First-principles data

At the transition-state theory on r²SCAN+rVV10 level, HfCl4 adsorbed on a full inhibitor layer of bis(dimethylamino)dimethylsilane (bound by SiMe2(NMe2)2 + H* → SiC4H12N* + C2H7N; 1.4 per nm²) on Cu2O(100) model of the Cu native oxide, with 5.6 bridging OH sites per nm² (cell footprint 1.43 nm², gas pressure set to 10 Pa) (remark: not checked against measurements; with estimated vibrations) shows a log₁₀ of the equilibrium fractional surface coverage of the undissociated molecule at 250 °C, reactions excluded of 0.0. At the transition-state theory on r²SCAN+rVV10 level, MoOF4 adsorbed on a full inhibitor layer of (dimethylamino)trimethylsilane (bound by SiMe3(NMe2) → SiC5H14N* + ½ H2; 2.0 per nm²), less one molecule per cell, on clean Mo(110) (cell footprint 1.54 nm², gas pressure set to 10 Pa) (remark: not checked against measurements; with estimated vibrations) shows a log₁₀ of the equilibrium fractional surface coverage of the undissociated molecule at 400 °C, reactions excluded of 0.0. According to transition-state theory on HSE06-D3(BJ)//r²SCAN+rVV10, bis(cyclopentadienyl)dimethylhafnium adsorbed on a full inhibitor layer of butanethiol (bound by BuSH + OH* → C4H9S* + H2O; 3.3 per nm²) on a-HfO2 slab with 6.7 surface OH per nm² (cell footprint 1.19 nm², gas pressure set to 10 Pa) (remark: not checked against measurements; one patch of a glass that a learned potential made; with estimated vibrations) has a log₁₀ of the equilibrium fractional surface coverage of the undissociated molecule at 250 °C, reactions excluded of -7.6. At the transition-state theory on rev-vdW-DF2//r²SCAN+rVV10 level, MoCl5 adsorbed on a full inhibitor layer of methanesulfonic acid (bound by MeSO3H + OH* → CH3SO3* + H2O; 3.4 per nm²), less one molecule per cell, on a-SiO2 slab with 4.1 surface OH per nm² (cell footprint 1.45 nm², gas pressure set to 10 Pa) (remark: not checked against measurements; one patch of a glass that a learned potential made; the slab has a lower form; with estimated vibrations) shows a log₁₀ of the equilibrium fractional surface coverage of the undissociated molecule at 400 °C, reactions excluded of -8.3. At the transition-state theory on optB88-vdW//r²SCAN+rVV10 level, tricarbonyl(trimethylenemethane)ruthenium adsorbed on a full inhibitor layer of 3-hexyne (bound by hexyne → C6H9* + ½ H2; 3.2 per nm²) on clean Ru(0001) (cell footprint 1.57 nm², gas pressure set to 10 Pa) (remark: not checked against measurements; with estimated vibrations) shows a log₁₀ of the equilibrium fractional surface coverage of the undissociated molecule at 250 °C, reactions excluded of -9.4. At the transition-state theory on rev-vdW-DF2//r²SCAN+rVV10 level, MoOF4 adsorbed on a full inhibitor layer of acetic acid (bound by AcOH → C2H3O2* + ½ H2; 5.6 per nm²), less one molecule per cell, on bare TiN(100) (1.78 nm² cell, gas at 10 Pa) (remark: not checked against measurements; with estimated vibrations) shows a log₁₀ of the equilibrium fractional surface coverage of the undissociated molecule at 400 °C, reactions excluded of 0.0. At the transition-state theory on HSE06-D3(BJ)//r²SCAN+rVV10 level, H2 adsorbed on a-TiO2 (4.1 OH/nm²) bearing O-MoCl4* from O-H* + MoCl5 → O-MoCl4* + HCl (cell footprint 1.46 nm², gas pressure set to 10 Pa) (remark: not checked against measurements; one patch of a glass that a learned potential made) shows a log₁₀ of the equilibrium fractional surface coverage of the undissociated molecule at 250 °C, reactions excluded of -7.7. At the transition-state theory on ωB97M-V//r²SCAN+rVV10 level, (dimethylamino)trimethylsilane adsorbed on Si(100)-(2×1), with one H on each dimer atom (1.18 nm² cell, gas at 10 Pa) (remark: not checked against measurements) shows a log₁₀ of the equilibrium fractional surface coverage of the undissociated molecule at 250 °C, reactions excluded of -8.5. At the transition-state theory on optB88-vdW//r²SCAN+rVV10 level, bis(ethylcyclopentadienyl)ruthenium adsorbed on a full inhibitor layer of ethanol (bound by EtOH + OH* → C2H5O* + H2O; 4.7 per nm²) on a-Ta2O5 slab with 4.7 surface OH per nm² (cell footprint 1.27 nm², gas pressure set to 10 Pa) (remark: not checked against measurements; one patch of a glass that a learned potential made; the slab has a lower form; with estimated vibrations) shows a log₁₀ of the equilibrium fractional surface coverage of the undissociated molecule at 250 °C, reactions excluded of -7.0. At the transition-state theory on rev-vdW-DF2//r²SCAN+rVV10 level, Si2H6 adsorbed on hydrogen-passivated Si0.5Ge0.5(100)-(2×1) surface with a single H on every dimer atom (cell footprint 1.22 nm², gas pressure set to 10 Pa) (remark: not checked against measurements; one random arrangement of the alloy) shows a log₁₀ of the equilibrium fractional surface coverage of the undissociated molecule at 250 °C, reactions excluded of -8.8. At the transition-state theory on r²SCAN+rVV10 level, WF6 adsorbed on a full inhibitor layer of acetic acid (bound by AcOH + NH2* → C2H3O2* + NH3; 4.3 per nm²), less one molecule per cell, on a-Si3N4 with 4.3 NH2/nm² and 4.3 NH/nm² (cell footprint 1.16 nm², gas pressure set to 10 Pa) (remark: not checked against measurements; one patch of a glass that a learned potential made; the slab has a lower form; with estimated vibrations) shows a log₁₀ of the equilibrium fractional surface coverage of the undissociated molecule at 400 °C, reactions excluded of -7.2. At the transition-state theory on rev-vdW-DF2//r²SCAN+rVV10 level, isopropoxodimethylaluminium adsorbed on a-Al2O3 slab with 7.2 surface OH per nm² (cell footprint 1.11 nm², gas pressure set to 10 Pa) (remark: not checked against measurements; includes a surface proton's move; one patch of a glass that a learned potential made; the slab has a lower form) shows a log₁₀ of the equilibrium fractional surface coverage of the undissociated molecule at 250 °C, reactions excluded of 0.0. According to transition-state theory on r²SCAN+rVV10, RuO4 adsorbed on a full inhibitor layer of pyridine (bound by pyridine → C5H4N* + ½ H2; 4.7 per nm²), less one molecule per cell, on clean Cu(111) (cell footprint 1.48 nm², gas pressure set to 10 Pa) (remark: not checked against measurements; with estimated vibrations) has a log₁₀ of the equilibrium fractional surface coverage of the undissociated molecule at 250 °C, reactions excluded of 0.0. According to transition-state theory on r²SCAN+rVV10, aniline adsorbed on clean W(110) (cell footprint 1.13 nm², gas pressure set to 10 Pa) has a log₁₀ of the equilibrium fractional surface coverage of the undissociated molecule at 250 °C, reactions excluded of 0.0. At the transition-state theory on optB88-vdW//r²SCAN+rVV10 level, tricarbonyl(trimethylenemethane)ruthenium adsorbed on a full inhibitor layer of acetylacetone (enol) (bound by Hacac → C5H7O2* + H*; 2.6 per nm²) on clean TiSi2(001) with the C54 structure (cell footprint 1.57 nm², gas pressure set to 10 Pa) (remark: not checked against measurements; the slab has a lower form; with estimated vibrations) shows a log₁₀ of the equilibrium fractional surface coverage of the undissociated molecule at 250 °C, reactions excluded of -7.2. According to transition-state theory on r²SCAN+rVV10, HfCl4 adsorbed on clean Pt(111) (cell footprint 1.07 nm², gas pressure set to 10 Pa) (remark: its electronic state is in doubt) has a log₁₀ of the equilibrium fractional surface coverage of the undissociated molecule at 250 °C, reactions excluded of 0.0. According to transition-state theory on HSE06-D3(BJ)//r²SCAN+rVV10, bis(2,4-dimethylpentadienyl)ruthenium adsorbed on hydroxylated monoclinic ZrO2(-111), with 4.5 bridging OH per nm² (1.33 nm² cell, gas at 10 Pa) (remark: not checked against measurements) has a log₁₀ of the equilibrium fractional surface coverage of the undissociated molecule at 250 °C, reactions excluded of -1.9. At the transition-state theory on HSE06-D3(BJ)//r²SCAN+rVV10 level, bis(ethylcyclopentadienyl)ruthenium adsorbed on a full inhibitor layer of trimethoxy(propyl)silane (bound by Si(nPr)(OMe)3 + H* → SiC5H13O2* + CH4O; 2.0 per nm²), less one molecule per cell, on OH-terminated a-WO3 (4.1 OH/nm²) as a model for tungsten native oxide (cell footprint 1.46 nm², gas pressure set to 10 Pa) (remark: not checked against measurements; one patch of a glass that a learned potential made; with estimated vibrations) shows a log₁₀ of the equilibrium fractional surface coverage of the undissociated molecule at 250 °C, reactions excluded of -3.9. According to transition-state theory on rev-vdW-DF2//r²SCAN+rVV10, bis(ethylcyclopentadienyl)ruthenium adsorbed on a full inhibitor layer of aniline (bound by aniline + OH* → C6H6N* + H2O; 3.6 per nm²) on wurtzite CoO(0001) with 5.7 bridging OH per nm² (a model of cobalt's native oxide) (1.40 nm² cell, gas at 10 Pa) (remark: not checked against measurements; this method nearly closes the oxide's gap; with estimated vibrations) has a log₁₀ of the equilibrium fractional surface coverage of the undissociated molecule at 250 °C, reactions excluded of -9.3.